DFT results

Crystal & Space group & Case & Method & Remark & Ta local moment for q = +1 (PAW sphere) [Bohr magnetons] & Ta local moment for q = 0 (PAW sphere) [Bohr magnetons] & Ta local moment for q = -1 (PAW sphere) [Bohr magnetons] \\
\hline
MgZnSe$_{2}$ (magnesium zinc selenide) & #115 & Ta incorporated on the Mg sublattice, alloy with ordered site occupancies & r2SCAN+rVV10 & the spin is unsure & 1.29 & 1.66 & 1.24 \\